Simulation summary

crystal, symmetry, method, remark, density of states N(E) averaged over approximately E_F ± 0.4 eV [states/eV per atom]
K2NaCdF6, #87, OFR2, "doubtful: the average over energy may be far from the value at the Fermi level itself, and can even change the other way", 0.555
Ca4GaP, #123, LDA, -, 0.384